When GaKO2 [P-3m1, #164] is calculated with r²SCAN, the minimum optical phonon frequency ω_min at the Γ point (imaginary modes negative) is 91.97 cm⁻¹, the average κ_L at 300 K is 10.76 W/m·K, the lattice contribution to the thermal conductivity normal to the c axis at 300 K is 11.60 W/m·K, the lattice thermal conductivity parallel to c (300 K) is 9.101 W/m·K and the isotropic average of the lattice thermal conductivity tensor at 300 K in the absence of isotopic disorder is 10.86 W/m·K.
When In2La2O2SSe3 [Pmc2_1, #26] is calculated with r2SCAN+D3(BJ), the minimum optical phonon frequency ω_min at the Γ point (imaginary modes negative) is -37.06 cm⁻¹, the direction-averaged optical dielectric constant is 7.301 and the mean long-wavelength refractive index is 2.702.
When Y2Mn2CSi2 [C2/m] (at 1.5 GPa) is calculated with GGA-PBEsol, the minimum optical phonon frequency ω_min at the Γ point (imaginary modes negative) is 145.6 cm⁻¹.
When NbRuSi [P-6m2, #187] is calculated with PET-OMat-S (machine-learned potential), the minimum optical phonon frequency ω_min at the Γ point (imaginary modes negative) is 124.7 cm⁻¹.
When HfNb2MoC4 [P2/m] is calculated with PET-OMat-S (machine-learned potential), the minimum optical phonon frequency ω_min at the Γ point (imaginary modes negative) is -89.53 cm⁻¹.
We ran GGA-PBEsol on ordered Zn0.25Cd0.75Te [Amm2, #38] and found that its minimum optical phonon frequency ω_min at the Γ point (imaginary modes negative) is 27.72 cm⁻¹, its average κ_L at 300 K is 4.509 W/m·K and its isotropic average of the lattice thermal conductivity tensor at 300 K in the absence of isotopic disorder is 4.586 W/m·K.
We ran r²SCAN on Cr4HfNb [F-43m, #216] (biaxially strained by -1.5% in the (110) plane) and found that its minimum optical phonon frequency ω_min at the Γ point (imaginary modes negative) is 174.8 cm⁻¹.
When GeMgPb3Te5 [R3m, #160] (at the lattice parameters of Pb3MgSnTe5) is calculated with PET-OMat-S (machine-learned potential), the minimum optical phonon frequency ω_min at the Γ point (imaginary modes negative) is -27.50 cm⁻¹.